neutral complex [Cu(C2HO4)(H2O)2] in water, roughly seesaw, singlet, ligand bound by 2 carboxyl O, protonated at carboxyl O; ligand, in any protonation state: oxalate by ωB97M-V/SMD//B3LYP-D4 with no outer waters => Wiberg bond order, Cu–carboxyl O (minimum) 0.04, greatest Wiberg BO of any Cu–O(carboxy) bond 0.18, lowest Wiberg index between copper and an aqua ligand 0.07, highest Wiberg bond index (WBI) between Cu and a coordinated water molecule 0.16